An isolated sheet of monoclinic MnPSe4 (space group C2/m) (1-layer) was studied in GAM, where its work function φ equals 5.04 eV.
The (11-20) surface of Hf3N (space group P6322) (13.8 Å film) was studied in DFT-PBEsol, where its work function φ equals 3.40 eV.
The (10-10) facet of hexagonal BaPd2Ga (space group P6_3/mmc) (7.6-Å-thick slab) was studied in r2SCAN+SOC, where its work function φ equals 3.05 eV.
Within r2SCAN+rVV10, the (11-20) facet of trigonal Co2AgAl (space group P3m1) (8.1-Å-thick slab) is found to have a work function φ of 4.39 eV.
The (100) surface of IrPt (space group P4/nmm) (9.6 Å film) was studied in DFT-r2SCAN, where its work function φ equals 5.05 eV.
Within optB86b-vdW, the (100) facet of tetragonal YNi4Sb2 (space group P4_2/mnm) (3.7-Å-thick slab) is found to have a work function φ of 4.51 eV.
Within DFT-HSE06, the (110) facet of tetragonal Fe4GaAl5 (space group P4/mmm) (4.1-Å-thick slab) (remark: doubtful) is found to have a work function φ of 4.32 eV.
Neutral V_S (site 8 of 8) in a sheet of HfZr2TiS8 (36-atom supercell) was studied in r2SCAN+D3(BJ) (remark: doubtful), where its work function φ equals 5.25 eV.
The (110) facet of tetragonal SrAu2Ge2 (space group P4/nmm) (4.4-Å-thick slab) was studied in DFT-PBEsol, where its work function φ equals 3.33 eV.
The (10-10) facet of rhombohedral Sc4RuCu2Ga (space group R-3m) (5.3-Å-thick slab) was studied in DFT-r2SCAN, where its work function φ equals 3.41 eV.
Within DFT-HSE06, a (110) thin film of IrRhZnSn (~9 Å thick, outermost Ir replaced by Pt) is found to have a work function φ of 4.88 eV.
Within BLYP, the (110) facet of tetragonal HfPd2Au (space group P4/mmm) (4.8-Å-thick slab) is found to have a work function φ of 4.15 eV.
Within DFT (LDA), the (110) facet of tetragonal V5Cr4 (space group I4/mmm) (18.4-Å-thick slab) is found to have a work function φ of 5.10 eV.
Within r2SCAN+rVV10, the (100) facet of monoclinic AuAsTe (space group C2/m) (11.5-Å-thick slab) is found to have a work function φ of 4.50 eV.
Al substituting for Pt in a sheet of PtSe2 (1 in 12) was studied in DFT (LDA), where its work function φ equals 6.04 eV.
Within DFT-r2SCAN, a (100) thin film of SrCu2As2 (roughly 11 angstroms thick, using the ordered phase's crystallographic axes, outermost copper atoms replaced by palladium) is found to have a work function φ of 4.10 eV.
Within DFT-HSE06, the (100) surface of MnAl3 (space group P42/mnm) (12.4 Å film) (remark: doubtful) is found to have a work function φ of 3.80 eV.
Within DFT-r2SCAN, the (100) facet of monoclinic Pt2Pd2Ni5 (space group C2/m) (10.4-Å-thick slab) is found to have a work function φ of 4.61 eV.
The (101) facet of tetragonal MnCo4 (space group I4/m) (8.7-Å-thick slab) was studied in DFT-PBEsol, where its work function φ equals 4.52 eV.
Within DFT-HSE06, a (11-20) film of CaLaPd4Ga2 (about 9 Å thick, with Mg for the outermost Ca) is found to have a work function φ of 3.77 eV.
The (110) surface of Co2ZnSi (space group Fm-3m) (7.9 Å film) was studied in vdW-DF3-opt2, where its work function φ equals 5.23 eV.
Within DFT-r2SCAN, the (010) surface of ScInAl2N4 (space group C2/m) (4.6 Å film) is found to have a work function φ of 4.27 eV.
The (11-20) facet of rhombohedral Ni2CuAl2 (space group R3m) (9.3-Å-thick slab) was studied in DFT-r2SCAN, where its work function φ equals 4.42 eV.
Within DFT-r2SCAN, the (010) facet of orthorhombic RuIrCo4 (space group Amm2) (5.2-Å-thick slab) is found to have a work function φ of 4.59 eV.
Within DFT-PBEsol, a (100) thin film of Lu2Ni2In (~7 Å thick, outermost Lu replaced by Sc) is found to have a work function φ of 3.33 eV.
The (101) surface of Tl2WBr6 (space group I4/m) (17.6 Å film) was studied in BEEF-vdW, where its work function φ equals 4.79 eV.
The (100) surface of Fe3Ni2 (space group Pmna) (4.0 Å film) was studied in DFT-r2SCAN, where its work function φ equals 4.69 eV.
Within DFT (LDA), the (110) facet of monoclinic Ni5As (space group C2/m) (4.1-Å-thick slab) (remark: doubtful) is found to have a work function φ of 5.09 eV.
Within DFT-HSE06, the (110) facet of tetragonal HfNbMn2 (space group P4/mmm) (6.5-Å-thick slab) (remark: doubtful) is found to have a work function φ of 4.32 eV.
The (001) facet of orthorhombic Ti2Sn (space group Cmcm) (4.4-Å-thick slab) was studied in DFT-r2SCAN, where its work function φ equals 4.15 eV.
Within DFT-r2SCAN, the (100) facet of tetragonal CsCuF3 (space group I4/mcm) (12.9-Å-thick slab) is found to have a work function φ of 5.70 eV.
Within DFT-PBEsol, the (110) facet of orthorhombic WNi2 (space group Immm) (6.4-Å-thick slab) is found to have a work function φ of 5.07 eV.